| Crystal | Symmetry | Theory | Result |
|---|---|---|---|
| rhombohedral CsRbV₂Cl₈ | R-3, #148 | r²SCAN+U+rVV10 | density of states effective mass for electrons 11 m_e; N_C (300 K) 8.9e+20 per cm³; spacing of the two lowest conduction bands in the spin channel of the CBM 0.00 eV; E_CBM(opposite spin) − E_CBM 0.89 eV; hole mass 13 m_e; hole DOS mass m_dh 10 m_e |
| monoclinic La₃ScS₆ | P2₁/m, #11 | r²SCAN+rVV10 | density of states effective mass for electrons 0.88 m_e; N_C (300 K) 2.1e+19 per cm³; CB1–CB2 separation 0.48 eV; hole mass 0.84 m_e; hole DOS mass m_dh 1.1 m_e; effective density of states at the valence band edge at 300 K 2.7e+19 per cm³ |
| monoclinic SrMoF₆ | C2/m, #12 | r²SCAN+U | density of states effective mass for electrons 7.0 m_e; N_C (300 K) 4.7e+20 per cm³; spacing of the two lowest conduction bands in the spin channel of the CBM 1.07 eV; hole DOS mass m_dh 37 m_e; effective density of states at the valence band edge at 300 K 5.7e+21 per cm³; energy separation to the next valence band of the same spin 0.00 eV |
| orthorhombic AgZr₂F₁₁ | Ibam, #72 | r2SCAN | density of states effective mass for electrons 8.9 m_e; N_C (300 K) 6.6e+20 per cm³; CB1–CB2 separation 0.18 eV; hole mass 31 m_e; hole DOS mass m_dh 16 m_e; effective density of states at the valence band edge at 300 K 1.6e+21 per cm³ |
| Fe(SO4)2 | C2/m | r²SCAN+U+rVV10 | density of states effective mass for electrons 8.4 m_e; N_C (300 K) 6.1e+20 per cm³; spacing of the two lowest conduction bands in the spin channel of the CBM 1.33 eV; hole mass 11 m_e; hole DOS mass m_dh 13 m_e; effective density of states at the valence band edge at 300 K 1.2e+21 per cm³ |
| triclinic K₃BiO₄ | P-1, #2 | r2SCAN | density of states effective mass for electrons 0.66 m_e; N_C (300 K) 1.4e+19 per cm³; CB1–CB2 separation 1.13 eV; hole mass 6.1 m_e; hole DOS mass m_dh 9.5 m_e; effective density of states at the valence band edge at 300 K 7.3e+20 per cm³ |
| Cs2NaMoBr6 | Fm-3m | r²SCAN+U+rVV10 | density of states effective mass for electrons 0.85 m_e; N_C (300 K) 2e+19 per cm³; spacing of the two lowest conduction bands in the spin channel of the CBM 0.28 eV; hole mass 2.4 m_e; hole DOS mass m_dh 3.3 m_e; effective density of states at the valence band edge at 300 K 1.5e+20 per cm³ |
| Sr3In2N4 | C2/c | r2SCAN | density of states effective mass for electrons 0.20 m_e; N_C (300 K) 2.2e+18 per cm³; CB1–CB2 separation 1.44 eV; hole mass 0.95 m_e; hole DOS mass m_dh 1.1 m_e; effective density of states at the valence band edge at 300 K 2.9e+19 per cm³ |
| SrLaBr5 | P21/m | r²SCAN+rVV10 | density of states effective mass for electrons 6.6 m_e; N_C (300 K) 4.3e+20 per cm³; CB1–CB2 separation 0.05 eV; hole mass 3.4 m_e; hole DOS mass m_dh 4.7 m_e; effective density of states at the valence band edge at 300 K 2.5e+20 per cm³ |
| monoclinic Cs₃Ca₂PaO₆ | C2/m, #12 | r2SCAN | density of states effective mass for electrons 1.9 m_e; N_C (300 K) 6.7e+19 per cm³; CB1–CB2 separation 0.45 eV; hole mass 3.7 m_e; hole DOS mass m_dh 6.0 m_e; effective density of states at the valence band edge at 300 K 3.6e+20 per cm³ |
| Ba2Fe3F10 | P21/c | r²SCAN+U | density of states effective mass for electrons 2.8 m_e; N_C (300 K) 1.2e+20 per cm³; spacing of the two lowest conduction bands in the spin channel of the CBM 0.00 eV; hole mass 41 m_e; hole DOS mass m_dh 12 m_e; effective density of states at the valence band edge at 300 K 1.1e+21 per cm³ |
| Cs3LaSb2O6 | P-3m1 | r2SCAN | density of states effective mass for electrons 5.9 m_e; N_C (300 K) 3.6e+20 per cm³; CB1–CB2 separation 0.00 eV; hole mass 1.8 m_e; hole DOS mass m_dh 3.4 m_e; effective density of states at the valence band edge at 300 K 1.5e+20 per cm³ |
| triclinic Ba₃(VO)₂(PO₄)₄ | P-1, #2 | r2SCAN | density of states effective mass for electrons 9.6 m_e; N_C (300 K) 7.5e+20 per cm³; CB1–CB2 separation 0.01 eV; hole mass 5.5 m_e; hole DOS mass m_dh 4.8 m_e; effective density of states at the valence band edge at 300 K 2.6e+20 per cm³ |
| monoclinic LaBrCl₂ | P2₁/m, #11 | r²SCAN+rVV10 | density of states effective mass for electrons 30 m_e; N_C (300 K) 4e+21 per cm³; CB1–CB2 separation 0.00 eV; hole mass 2.3 m_e; hole DOS mass m_dh 2.9 m_e; effective density of states at the valence band edge at 300 K 1.2e+20 per cm³ |
| 6H-perovskite Ba₃TmRu₂O₉ | - | r2SCAN | density of states effective mass for electrons 15 m_e; N_C (300 K) 1.4e+21 per cm³; spacing of the two lowest conduction bands in the spin channel of the CBM 0.00 eV; hole mass 4.2 m_e; hole DOS mass m_dh 5.8 m_e; effective density of states at the valence band edge at 300 K 3.5e+20 per cm³ |
| GdZn3As3 | P63/mmc | r2SCAN | density of states effective mass for electrons 1.4 m_e; N_C (300 K) 4e+19 per cm³; spacing of the two lowest conduction bands in the spin channel of the CBM 0.00 eV; hole mass 0.45 m_e; hole DOS mass m_dh 0.71 m_e; effective density of states at the valence band edge at 300 K 1.5e+19 per cm³ |
| monoclinic RbCeAlS₄ | P2₁/m, #11 | r²SCAN+rVV10 | density of states effective mass for electrons 24 m_e; N_C (300 K) 3e+21 per cm³; CB1–CB2 separation 0.00 eV; hole mass 0.67 m_e; hole DOS mass m_dh 1.4 m_e; effective density of states at the valence band edge at 300 K 4.2e+19 per cm³ |
| rhombohedral KY(SO₄)₂ | R-3, #148 | r2SCAN | density of states effective mass for electrons 16 m_e; N_C (300 K) 1.6e+21 per cm³; CB1–CB2 separation 0.10 eV; hole mass 5.4 m_e; hole DOS mass m_dh 10 m_e; effective density of states at the valence band edge at 300 K 8e+20 per cm³ |
| triclinic Tl₂GaTiBr₆ | P-1, #2 | r²SCAN+U+rVV10 | density of states effective mass for electrons 4.0 m_e; N_C (300 K) 2e+20 per cm³; spacing of the two lowest conduction bands in the spin channel of the CBM 0.04 eV; hole mass 7.9 m_e; hole DOS mass m_dh 7.1 m_e; effective density of states at the valence band edge at 300 K 4.8e+20 per cm³ |
| trigonal NaLi₂CeBi₂ | P-3m1, #164 | r²SCAN+rVV10 | density of states effective mass for electrons 2.8 m_e; N_C (300 K) 1.2e+20 per cm³; spacing of the two lowest conduction bands in the spin channel of the CBM 0.01 eV; hole mass 0.52 m_e; hole DOS mass m_dh 1.2 m_e; effective density of states at the valence band edge at 300 K 3.4e+19 per cm³ |
| C12H14Cl2O5S | P-1 | r²SCAN+rVV10 | density of states effective mass for electrons 5.9 m_e; N_C (300 K) 3.6e+20 per cm³; CB1–CB2 separation 0.50 eV; hole mass 12 m_e; hole DOS mass m_dh 8.7 m_e; effective density of states at the valence band edge at 300 K 6.5e+20 per cm³ |
| tetragonal BiCrTiO₆ | P4₂nm, #102 | r²SCAN+U | density of states effective mass for electrons 1.4 m_e; N_C (300 K) 4.3e+19 per cm³; spacing of the two lowest conduction bands in the spin channel of the CBM 0.23 eV; hole mass 4.0 m_e; hole DOS mass m_dh 5.4 m_e; effective density of states at the valence band edge at 300 K 3.2e+20 per cm³ |
| triclinic TlHg₂AlBr₄ | P1, #1 | r²SCAN+rVV10 | density of states effective mass for electrons 1.4 m_e; N_C (300 K) 4.3e+19 per cm³; CB1–CB2 separation 0.60 eV; hole mass 1.1 m_e; hole DOS mass m_dh 1.7 m_e; effective density of states at the valence band edge at 300 K 5.4e+19 per cm³ |
| orthorhombic Fr₂MnTe₂ | Ibam, #72 | r²SCAN+rVV10 | density of states effective mass for electrons 0.30 m_e; N_C (300 K) 4.1e+18 per cm³; spacing of the two lowest conduction bands in the spin channel of the CBM 0.38 eV; hole mass 4.4 m_e; hole DOS mass m_dh 6.1 m_e; effective density of states at the valence band edge at 300 K 3.7e+20 per cm³ |